First-principles data

- monoclinic NbAgKCsS4 (space group C2/c, no. 15): r²SCAN (remark: or more) maximum eigenvalue of the hole effective-mass tensor 50 m₀
- NdCuTe2 (space group P21/c): r²SCAN+rVV10 bulk modulus K 56 GPa
- monoclinic Ru6Li7O18 (space group C2/m, no. 12): r²SCAN, with faces that a learned potential relaxed and DFT didn't 5 nm particle formation energy from slabs optimized with a machine learning potential rather than DFT -1.442 eV/atom
- B2 RuTi: r²SCAN ρ_calc 8.58 g/cm3, E_hull (compound itself excluded from the hull) -266 meV/atom, crystal binding energy relative to isolated atoms 6.33 eV/atom, DOS(E_F) 0.23 per eV per atom